Calculated properties

With MACE-MPA-0 (machine-learned potential), we obtain for Nb4BSi (space group P4/mcc, no. 124) (remark: without LO-TO splitting) a highest Γ-point phonon frequency of 498 cm⁻¹.
With GGA-PBEsol, we obtain for Au4In3Sb3 (space group P3m1) (remark: without LO-TO splitting) a highest Γ-point phonon frequency of 138 cm⁻¹.
With SevenNet-0 (machine-learned potential), we obtain for InCrO3 (space group R-3, no. 148) (remark: without LO-TO splitting) a highest Γ-point phonon frequency of 621 cm⁻¹.
Calculations on BaFeP (space group P4/nmm, no. 129) with GGA-PBEsol (remark: without LO-TO splitting) yield a highest Γ-point phonon frequency of 411 cm⁻¹.
With GGA-PBEsol, we obtain for MnRhP (space group Pnma) (remark: without LO-TO splitting) a highest Γ-point phonon frequency of 471 cm⁻¹.
With GGA-PBEsol, we obtain for Zr4CoPd (space group P4/mcc, no. 124) (remark: without LO-TO splitting) a highest Γ-point phonon frequency of 230 cm⁻¹.
With GGA-PBEsol, we obtain for Y3IrO (space group Cmcm, no. 63) (remark: without LO-TO splitting) a highest Γ-point phonon frequency of 344 cm⁻¹.
With GGA-PBEsol, we obtain for CrCo5Ga4 (space group P4/mmm, no. 123) (remark: without LO-TO splitting) a highest Γ-point phonon frequency of 307 cm⁻¹.
Calculations on CdZn2SeTe2 (space group I-4m2, no. 119) with Stillinger-Weber (force field) (remark: without LO-TO splitting) yield a highest Γ-point phonon frequency of 302 cm⁻¹.
Calculations on In6Al7 (space group R-3m, no. 166) with PET-MAD-S 1.6 (machine-learned potential) (remark: without LO-TO splitting) yield a highest Γ-point phonon frequency of 352 cm⁻¹.
With GGA-PBEsol, we obtain for CoAu5In4 (space group Cm, no. 8) (remark: without LO-TO splitting) a highest Γ-point phonon frequency of 199 cm⁻¹.
With MACE-MPA-0 (machine-learned potential), we obtain for MgPt2Si2 (space group C2/m, no. 12) (remark: without LO-TO splitting) a highest Γ-point phonon frequency of 391 cm⁻¹.
Calculations on Pb2Sn2S3Te (space group P-1) with PET-OMAD-S (machine-learned potential) (remark: without LO-TO splitting) yield a highest Γ-point phonon frequency of 193 cm⁻¹.
With SevenNet-0 (machine-learned potential), we obtain for Ba2MgF6 (space group I4/mmm, no. 139) (remark: without LO-TO splitting) a highest Γ-point phonon frequency of 522 cm⁻¹.
With SevenNet-0 (machine-learned potential), we obtain for La2AgCu (space group Pmn2_1, no. 31) (remark: doubtful: it relaxed to a cell whose proportions differ from the given one's by over 8%; without LO-TO splitting) a highest Γ-point phonon frequency of 114 cm⁻¹.
With GGA-PBEsol, we obtain for Nb3MoAl2C2 (space group P3m1, no. 156) (remark: without LO-TO splitting) a highest Γ-point phonon frequency of 657 cm⁻¹.